Computed values

GGA-PBEsol gives tetragonal (P42/nmc) ZrO₂ with uncompensated O vacancies on 3.12% of the O sites (clamped to the polar phase's (111) plane at +2% biaxial strain, in its own lowest orientation, Zr32O62 cell) (remark: not checked against measurements; the tetragonal cell is distorted, and is tetragonal only on average; the atoms moved further after the cell was relaxed, which leaves some stress) a tr(ε_∞)/3 of 6.04.

HSE gives ZrO₂ with the monoclinic P21/c structure, Be acceptors on 3.12% of the cation sublattice, O-site vacancies (1.56%) providing charge compensation (stress-free, one quasi-random Zr31BeO63 cell) (remark: not checked against measurements) a tr(ε_∞)/3 of 4.44.

GGA-PBEsol predicts that tetragonal (P42/nmc) HfO2 with La on 6.25% of the cation sites and Nb on 6.25% of the cation sites (clamped to the polar phase's (001) plane at -2% biaxial strain, in its own lowest orientation, one quasi-random Hf28La2Nb2O64 cell) (remark: not checked against measurements; the tetragonal cell is distorted, and is tetragonal only on average) has a tr(ε_∞)/3 of 5.18.

LDA gives tetragonal (P42/nmc) Hf₀.₅Zr₀.₅O₂:Be with Be at a cation-site fraction of 6.25% and compensating V_O at an O-site fraction of 3.12% (stress-free, one quasi-random Hf15Zr15Be2O62 cell) (remark: not checked against measurements) a tr(ε_∞)/3 of 5.20.

HSE predicts that tetragonal (P42/nmc) ZrO₂:Sb with Sb at a cation-site fraction of 12.5% and compensating V_O at an O-site fraction of 3.12% (stress-free, one quasi-random Zr28Sb4O62 cell) (remark: not checked against measurements; the tetragonal cell is distorted, and is tetragonal only on average) has a tr(ε_∞)/3 of 4.87.

LDA gives tetragonal (P42/nmc) ZrO₂ co-doped with Gd on 3.12% and Ga on 3.12% of the cation sites, with compensating vacancies on 1.56% of the O sites (stress-free, one quasi-random Zr30GdGaO63 cell) (remark: not checked against measurements) a tr(ε_∞)/3 of 5.51.

r²SCAN gives monoclinic (P21/c) Hf0.5Zr0.5O2 with N on 1.56% of the anion sites and F on 1.56% of the anion sites (stress-free, one quasi-random Hf16Zr16O62NF cell) (remark: not checked against measurements) a tr(ε_∞)/3 of 4.71.

GGA-PBEsol predicts that tetragonal (P42/nmc) Hf₀.₅Zr₀.₅O₂ co-doped with Al on 12.5% and Ce on 6.25% of the cation sites, with compensating vacancies on 3.12% of the O sites (stress-free, one quasi-random Hf13Zr13Al4Ce2O62 cell) (remark: not checked against measurements; the tetragonal cell is distorted, and is tetragonal only on average) has a tr(ε_∞)/3 of 5.21.

HSE predicts that polar orthorhombic (Pca21) ZrO2 with Cr on 18.8% of the cation sites and compensating vacancies on 4.69% of the O sites (stress-free, one quasi-random Zr26Cr6O61 cell) (remark: not checked against measurements; the polar phase is strongly distorted) has a tr(ε_∞)/3 of 4.66.

r²SCAN+rVV10 gives tetragonal P42/nmc Hf₀.₅Zr₀.₅O₂ with Y substituting 6.25% of the cation sites and F substituting 3.12% of the anion sites (stress-free, one quasi-random Hf15Zr15Y2O62F2 cell) (remark: not checked against measurements) a tr(ε_∞)/3 of 4.81.

LDA predicts that t-phase HfO₂ (space group P42/nmc) with 6.25 cation% Si (clamped to the polar phase's (001) plane at -3% biaxial strain, in its own lowest orientation, one quasi-random Hf30Si2O64 cell) (remark: not checked against measurements; the tetragonal cell is distorted, and is tetragonal only on average) has a tr(ε_∞)/3 of 5.03.

r²SCAN gives HfO₂:(Al,F) in the polar Pca2₁ phase, 12.5% cation-site Al and 6.25% anion-site F (stress-free, one quasi-random Hf28Al4O60F4 cell) (remark: not checked against measurements; a more distorted form of the stress-free polar phase is lower) a tr(ε_∞)/3 of 4.40.

LDA gives tetragonal P42/nmc ZrO₂ with La substituting 6.25% of the cation sites and H substituting 3.12% of the anion sites (stress-free, one quasi-random Zr30La2O62H2 cell) (remark: not checked against measurements) a tr(ε_∞)/3 of 5.59.

r²SCAN predicts that tetragonal (P42/nmc) HfO₂:Er with Er at a cation-site fraction of 6.25% and compensating V_O at an O-site fraction of 1.56% (clamped to the polar phase's (111) plane at -2% biaxial strain, in its own lowest orientation, one quasi-random Hf30Er2O63 cell) (remark: not checked against measurements; the tetragonal cell is distorted, and is tetragonal only on average) has a tr(ε_∞)/3 of 4.61.

r²SCAN+rVV10 gives tetragonal (P42/nmc) HfO2 with Ba on 3.12% of the cation sites and compensating vacancies on 1.56% of the O sites (clamped to the polar phase's (111) plane at +3% biaxial strain, in its own lowest orientation, one quasi-random Hf31BaO63 cell) (remark: not checked against measurements; the tetragonal cell is distorted, and is tetragonal only on average) a tr(ε_∞)/3 of 4.64.

LDA predicts that silicon and tin co-doped tetragonal-phase HfO₂ (P42/nmc), at 3.12% and 3.12% of cation sites, respectively (stress-free, one quasi-random Hf30SiSnO64 cell) (remark: not checked against measurements; the tetragonal cell is distorted, and is tetragonal only on average) has a tr(ε_∞)/3 of 5.10.

r²SCAN+rVV10 predicts that monoclinic (P21/c) ZrO2 with In on 12.5% of the cation sites and Nb on 12.5% of the cation sites (stress-free, one quasi-random Zr24In4Nb4O64 cell) (remark: not checked against measurements) has a tr(ε_∞)/3 of 5.03.

HSE predicts that polar orthorhombic (Pca21) Hf0.5Zr0.5O2 with Gd on 3.12% of the cation sites, Sc on 3.12% of the cation sites and compensating vacancies on 1.56% of the O sites (stress-free, one quasi-random Hf15Zr15GdScO63 cell) (remark: not checked against measurements) has a tr(ε_∞)/3 of 4.51.

r²SCAN+rVV10 gives tetragonal (P42/nmc) Hf₀.₅Zr₀.₅O₂:Ga with Ga at a cation-site fraction of 6.25% and compensating V_O at an O-site fraction of 1.56% (clamped to the polar phase's (111) plane at -2% biaxial strain, in its own lowest orientation, one quasi-random Hf15Zr15Ga2O63 cell) (remark: not checked against measurements; the tetragonal cell is distorted, and is tetragonal only on average; the cell is held, and may deform if free) a tr(ε_∞)/3 of 4.82.

r²SCAN gives monoclinic ZrO₂ (P21/c) alloyed with La and Ta at 12.5% and 12.5% of the metal sites, respectively (stress-free, one quasi-random Zr24La4Ta4O64 cell) (remark: not checked against measurements) a tr(ε_∞)/3 of 4.91.

r²SCAN+rVV10 predicts that HfO₂ with the monoclinic P21/c structure, In acceptors on 6.25% of the cation sublattice, O-site vacancies (1.56%) providing charge compensation (stress-free, one quasi-random Hf30In2O63 cell) (remark: not checked against measurements) has a tr(ε_∞)/3 of 4.54.

r²SCAN predicts that tetragonal (P42/nmc) ZrO2 with La on 12.5% of the cation sites, Si on 6.25% of the cation sites and compensating vacancies on 3.12% of the O sites (stress-free, one quasi-random Zr26La4Si2O62 cell) (remark: not checked against measurements; the tetragonal cell is distorted, and is tetragonal only on average) has a tr(ε_∞)/3 of 4.79.

r²SCAN+rVV10 predicts that tetragonal (P42/nmc) ZrO₂:Y with Y at a cation-site fraction of 6.25% and compensating V_O at an O-site fraction of 1.56% (clamped to the polar phase's (111) plane at -2% biaxial strain, in its own lowest orientation, one quasi-random Zr30Y2O63 cell) (remark: not checked against measurements) has a tr(ε_∞)/3 of 5.02.

LDA gives monoclinic Hf₀.₅Zr₀.₅O₂ of space group P21/c doped with Al (6.25% of cation sites) and Si (3.12% of cation sites), compensated by vacancies on 1.56% of O sites (stress-free, one quasi-random Zr15Hf14Al2SiO63 cell) (remark: not checked against measurements) a tr(ε_∞)/3 of 4.95.

r²SCAN predicts that Hf₀.₅Zr₀.₅O₂ with the monoclinic P21/c structure, Sm acceptors on 18.8% of the cation sublattice, O-site vacancies (4.69%) providing charge compensation (stress-free, one quasi-random Hf13Zr13Sm6O61 cell) (remark: not checked against measurements) has a tr(ε_∞)/3 of 4.54.

LDA gives lanthanum and niobium co-doped tetragonal-phase HfO₂ (P42/nmc), at 6.25% and 6.25% of cation sites, respectively (stress-free, one quasi-random Hf28La2Nb2O64 cell) (remark: not checked against measurements) a tr(ε_∞)/3 of 5.30.

HSE predicts that ZrO₂ with the monoclinic P21/c structure, Cd acceptors on 9.38% of the cation sublattice, O-site vacancies (4.69%) providing charge compensation (stress-free, one quasi-random Zr29Cd3O61 cell) (remark: not checked against measurements) has a tr(ε_∞)/3 of 4.41.

LDA predicts that tetragonal (P42/nmc) Hf₀.₅Zr₀.₅O₂ with uncompensated O vacancies on 3.12% of the O sites (clamped to the polar phase's (111) plane at -2% biaxial strain, in its own lowest orientation, one quasi-random Hf16Zr16O62 cell) (remark: not checked against measurements) has a tr(ε_∞)/3 of 5.99.

GGA-PBEsol gives tetragonal HfO₂ in P42/nmc with Sn at 6.25% of the cation sites and uncompensated O vacancies at 1.56% of the O sites (stress-free, one quasi-random Hf30Sn2O63 cell) (remark: not checked against measurements; the tetragonal cell is distorted, and is tetragonal only on average) a tr(ε_∞)/3 of 5.23.

r²SCAN+rVV10 gives polar orthorhombic (Pca21) HfO2 with Y on 6.25% of the cation sites and Ta on 6.25% of the cation sites (stress-free, one quasi-random Hf28Y2Ta2O64 cell) (remark: not checked against measurements) a tr(ε_∞)/3 of 4.76.

r²SCAN predicts that tetragonal (P42/nmc) ZrO2 with Gd on 12.5% of the cation sites and Ta on 12.5% of the cation sites (stress-free, one quasi-random Zr24Gd4Ta4O64 cell) (remark: not checked against measurements) has a tr(ε_∞)/3 of 5.01.

r²SCAN gives t-phase ZrO₂ (space group P42/nmc) with 12.5 cation% Ce (clamped to the polar phase's (111) plane at -2% biaxial strain, in its own lowest orientation, one quasi-random Zr28Ce4O64 cell) (remark: not checked against measurements) a tr(ε_∞)/3 of 5.30.